First-principles data

Compound	Space group	Case	Functional	Remark	Result	experiment
orthorhombic Ag3AsS4 (110) surface	Pmn2_1	outermost layer Ag, subsurface S, from the bulk band edges	DFT-HSE06	-	ionization potential (IP) 6.08 eV	-
monoclinic CuAuSe4	P2_1/m	point defect F_Se, site 2e at 0.65 0.25 0.07	DFT-HSE06	-	(+/0) level relative to the valence band maximum 0.47 eV; (+/0) level's depth below the conduction band minimum 0.02 eV	-
cubic BN	-	nearest-neighbor V_B–H_i pair	DFT-r2SCAN	-	(+/0) level relative to the valence band maximum -0.15 eV; (0/−) level relative to the valence band maximum 1.42 eV; (−/2−) level relative to the valence band maximum 2.10 eV	-
orthorhombic HgBeS2	Pna2_1	point defect Al_Be	DD-RSH-CAM	-	(+/0) level relative to the valence band maximum 2.93 eV; (+/0) level's depth below the conduction band minimum 0.02 eV	-
tetragonal B2AsP	P-4m2	point defect V_As	r2SCAN with HSE06 band edges	further charges may be stable	zero-phonon line for electron capture in charge state +1 0.99 eV; E_rel (e⁻ capture at q = +1) 0.07 eV; peak photon energy emitted if electron capture by the +1 charge state is radiative 0.93 eV; luminescence band width at 300 K for capture of an electron by the defect with charge +1 0.14 eV	-
ZnCN2	I-42d	Al on Zn's site	r2SCAN with HSE06 band edges	further charges may be stable	number of unpaired electrons (q = +1) 0.00; number of unpaired electrons (q = 0) 1; number of unpaired electrons (q = -1) 0.00; number of unpaired electrons (q = -3) 0.00	-
rock-salt VN	Fm-3m	dilute Co solute	DFT-r2SCAN	it replaces V	solution energy referenced to the solute chemical potential at saturation 1.51 eV; solute-induced volume change -1.0 Å³ per solute atom; solute magnetic moment 2.0 Bohr magnetons	-
monoclinic HfO2	P21/c	C on O's site next to W on Hf's site	DFT-HSE06	C_O–W_Hf can rearrange into a lower defect	pairing energy for (C_O–W_Hf)²⁺ from C_O⁺ + W_Hf⁺ (positive means attraction) 1.76 eV; pairing energy for (C_O–W_Hf)⁰ from C_O⁻ + W_Hf⁺ (positive means attraction) 3.24 eV; pairing energy for (C_O–W_Hf)⁻ from C_O²⁻ + W_Hf⁺ (positive means attraction) 2.00 eV; pairing energy for (C_O–W_Hf)²⁻ from C_O²⁻ + W_Hf⁰ (positive means attraction) 0.47 eV; pairing energy for (C_O–W_Hf)³⁻ from C_O²⁻ + W_Hf⁻ (positive means attraction) -0.18 eV	-
PaCl4	I41/amd	neutral Cl vacancy, Cl-rich	r2SCAN+rVV10	-	unrelaxed formation energy E_f 3.98 eV	-
MgIn2SnAs4	I-42m	interstitial H	DFT-HSE06	-	(+/0) level relative to the valence band maximum 0.92 eV; (+/0) level's depth below the conduction band minimum 0.00 eV	-
monoclinic La8Cu7O19	C2/c	-	DFT-r2SCAN	-	hull distance 31 meV atom⁻¹; cohesive energy 5.79 eV per atom; mass per unit volume 6.97 g/cc	-
rhombohedral Sb2TeSe2 (0001) surface	R-3m	outermost layer Se, subsurface Sb, from the bulk band edges	DFT-HSE06	-	electron affinity χ 4.68 eV	-
Ag3AuSe2	I4132	self-trapped electron	DFT-r2SCAN	no self-trapped carrier was found	EST 0.00 eV	-
zinc-blende GaSb	F-43m	Sb on Ga's site	r2SCAN+rVV10 with HSE06 band edges	-	(2+/+) level relative to the valence band maximum 0.25 eV; (2+/+) level's depth below the conduction band minimum 0.62 eV; (+/0) level relative to the valence band maximum 0.71 eV; (+/0) level's depth below the conduction band minimum 0.17 eV	-
BaPd2As2	P4/mmm	(100) surface, ending in BaPd over PdAs2 and, on the other side, ending in PdAs2 over BaPd	DFT-r2SCAN	-	surface energy γ̄ (mean of top and bottom surfaces) 1.13 J/m²; mean tensile surface stress averaged over in-plane directions 0.4 N/m	-
tetragonal YB2C2 (101) surface	P4/mbm	outermost layer Y, subsurface BC and, on the other side, outermost layer BC, subsurface BC	DFT-r2SCAN	-	surface energy γ̄ (mean of top and bottom surfaces) 1.91 J/m²; mean tensile surface stress averaged over in-plane directions 1.5 N/m	-
cubic ordered Mg0.25Zn0.75Se	P-43m	point defect N_Se	r2SCAN with HSE06 band edges	further charges may be stable	luminescence band width at 300 K for capture of an electron by the defect with charge 0 0.47 eV	-
orthorhombic Co2(SeO3)F2 (010) surface	Pnma	outermost layer F, subsurface Co, from the bulk band edges	r2SCAN+U	-	ionization potential (IP) 6.79 eV	-
tetragonal ZrP2S8 (001) surface	P-4n2	outermost layer a half-occupied layer of S, subsurface P, from the bulk band edges	r2SCAN+rVV10	-	electron affinity χ 4.54 eV	-
monoclinic MgHg2Te3	Cc	point defect V_Te, site 4a at 0.37 0.08 0.13, in the growth that favours it most	r2SCAN+rVV10 with HSE06 band edges	further charges may be stable	E_form (EF at midgap) 1.38 eV	-
fluorite CaF2	-	nearest-neighbor V_Ca–V_Ca pair	DFT-HSE06	v_Ca–v_Ca(-3) may not be converged; v_Ca–v_Ca(-4) may not be converged	(3−/4−) level relative to the valence band maximum 3.64 eV; (3−/4−) level's depth below the conduction band minimum 5.81 eV	-
cubic RhPSe	P2_13	point defect Br_Se, in the growth that favours it most	r2SCAN with HSE06 band edges	further charges may be stable	formation energy E_f of the defect with charge +1 for a Fermi level at the top of the valence band 0.82 eV; formation energy E_f of the defect with charge 0 for a Fermi level at the top of the valence band 2.66 eV	-
MgZnSe2	Pmc21	Al on Mg's site, in the growth that favours it most	r2SCAN+rVV10 with HSE06 band edges	-	E_form (EF at midgap) -0.36 eV	-
tetragonal Pd5SnSi (101) surface	P4/mmm	outermost layer a half-occupied layer of Pd, subsurface Pd and Pd	DFT-r2SCAN	-	mean in-plane tensile surface stress 1.7 N/m	-
bixbyite In2O3 (110) surface	-	outermost layer In, subsurface 3 O, from the bulk band edges	DFT-HSE06	-	ionization potential (IP) 6.96 eV	In2O3 (Ia-3): ionisation energy 8.15 eV
calcite-type FeBO3 (10-14) surface	R-3c	outermost layer O, subsurface FeBO, from the bulk band edges	DFT-HSE06	-	ionization potential (IP) 8.58 eV	-
tetragonal ZrPtZn5 (100) surface	P4/mmm	outermost layer a half-occupied layer of Zn, subsurface ZrPtZn2	DFT-r2SCAN	-	electron work function 4.08 eV	-
tetragonal Ho2SbO2 (101) surface	I4/mmm	outermost layer a half-occupied layer of Sb, subsurface O	DFT-r2SCAN	-	outward relaxation of surface Sb atoms relative to the slab center -0.66 Å	-
Rh0.25Pd0.75Te	P6_3/mmc	substitutionally disordered alloy	DFT-r2SCAN	-	formation energy -0.35 eV per atom	-
alpha-VIr	Cmmm	(100) surface, ending in V over V	DFT-r2SCAN	-	electron work function 3.97 eV	-
hexagonal La2O3	P-3m1	(10-10) surface, ending in half a plane of O over LaO, from the bulk band edges	DFT-r2SCAN	-	electron affinity χ 0.70 eV	La2O3 (P-3m1): electron affinity 1.9 eV
Ga2O3	-	F_i migration, β-phase, +1 charge state	RPA+ on r2SCAN's orbitals	The lowest form's or the saddle's largest moves, in the smaller cell and then in HSE06, add up to over 0.8 Å, so HSE06's value is less sure; At the highest saddle the closed shell isn't the lowest electronic state; this method missed its lab check	migration energy along the [0 1 0] direction 1.41 eV	-